crystal, system, functional, remark, "TS energy shift, covered minus clean surface, gas-referenced [eV]"
the reaction Cu(hfac)(cod)* → Cu(CF3C(O)CC(CF3)O)(cod)* + H* on Al-terminated θ-CuAl2(001) precovered with 13.7 H per nm², "1.83 nm² cell, cod: 1,5-cyclooctadiene, hfac: hexafluoroacetylacetonate", RPBE//rev-vdW-DF2, "the surface itself rearranges; the layer rearranges into a higher form than its reference, and a lower one may exist; may include a further rebuilding of the surface; the clean surface was searched harder than the layer; it binds differently on the clean surface", 2.00
reaction HCOOH* → CHOH* + O* on Rh(111) precovered with 1.3 hfac per nm², "1.57 nm² cell, hfac: hexafluoroacetylacetonate", r2SCAN+rVV10//rev-vdW-DF2, "the same calculation in rev-vdW-DF2 missed its lab check on clean surfaces' barriers; the barrier may be too high, as the path starts above the reactants' lowest state; the slab's lower magnetic state isn't used; the clean surface's value is doubtful; the clean surface's cell may differ in width", -0.14
step H₂* + F* → HF* + H* on Ir(211) with a preadsorbed F coverage of 14.6 nm⁻², 1.09 nm² cell, optB88-vdW//rev-vdW-DF2, "the same calculation in rev-vdW-DF2 missed its lab check on clean surfaces' barriers; the layer has a lower arrangement that the search missed; the layer rearranges into a higher form than its reference, and a lower one may exist; the clean surface's value is doubtful; the clean surface was searched harder than the layer; it binds differently on the clean surface", 1.44
N₂H₄* → NH₂NH* + H* on Mo(110) precovered with 1.1 C₆H₆/nm², 1.75 nm² cell, rev-vdW-DF2, this method missed its lab check on clean surfaces' barriers; the clean surface's cell may differ in width, 0.10
the reaction CH3OH* → CH3O* + H* on Ru(0001) precovered with 1.3 (Cp) per nm², 1.59 nm² cell, r2SCAN+rVV10//rev-vdW-DF2, the same calculation in rev-vdW-DF2 missed its lab check on clean surfaces' barriers; the clean surface's cell may differ in width, -0.05
the reaction SiH3N(CH3)2* → SiH2N(CH3)2* + H* on Si-terminated Mo3Si(110) precovered with 8.9 Cl per nm², 1.35 nm² cell, RPBE//rev-vdW-DF2, "the layer rearranges into a higher form than its reference, and a lower one may exist; it binds differently on the clean surface", 3.95
elementary step Si₂Cl₆* → 2 SiCl₃* on a C54-TiSi₂(111) slab with Si termination and 3.7 N(CH₃)₂/nm² precoverage, 1.36 nm² cell, RPBE//rev-vdW-DF2, "only an estimate, as no saddle converged; the clean surface's value is doubtful; it binds differently on the clean surface", 0.76
the reaction TaI5* + H* → TaI4* + HI* on Si-terminated TaSi2(10-12) precovered with 13.8 H per nm², 1.53 nm² cell, optB88-vdW//rev-vdW-DF2, "the same calculation in rev-vdW-DF2 missed its lab check on clean surfaces' barriers; the surface itself rearranges; the layer rearranges into a higher form than its reference, and a lower one may exist; the clean surface was searched harder than the layer; only an estimate, as no saddle converged; it binds differently on the clean surface; the clean surface's value is doubtful", 1.05
splitting of adsorbed Co(CH₂CHCH₂)(CO)₃ into adsorbed Co(CH₂CHCH)(CO)₃ and one hydrogen adatom on Si-terminated CoSi₂(111) with silicon predeposited at an areal density of 16.1 atoms/nm², 1.49 nm² cell, rev-vdW-DF2, "this method missed its lab check on clean surfaces' barriers; the barrier may be too low, as DFT didn't follow the whole path; it binds differently on the clean surface", 0.20
"surface Si₃H₈ splitting into SiH₃SiH₂ and SiH₃, all adsorbed, on Ni/Si-terminated NiSi(111) precovered with 1.9 acac per nm²", "1.54 nm² cell, acac: acetylacetonate", r2SCAN+rVV10//rev-vdW-DF2, "the same calculation in rev-vdW-DF2 missed its lab check on clean surfaces' barriers; the surface itself rearranges; only an estimate, as no saddle converged; the clean surface's cell may differ in width", 0.17
the reaction WCl6* → WCl5* + Cl* on Si-terminated tetragonal WSi2(112) precovered with 3.2 N(CH3)2 per nm², 1.24 nm² cell, RPBE//rev-vdW-DF2, the top lies below the separated reactants or products, 1.14
the reaction CoH(PF3)4* → CoH(PF3)3* + PF3* on Co/Si-terminated CoSi(100) precovered with 14.1 Si per nm², 1.56 nm² cell, RPBE//rev-vdW-DF2, the clean surface's value is doubtful, 0.57
reaction Ru(acac)2(CO)2* → Ru(CH3C(O)CC(CH3)O)(acac)(CO)2* + H* on Al-terminated RuAl(100) precovered with 1.9 acac per nm², "1.61 nm² cell, acac: acetylacetonate", rev-vdW-DF2, this method missed its lab check on clean surfaces' barriers, 0.01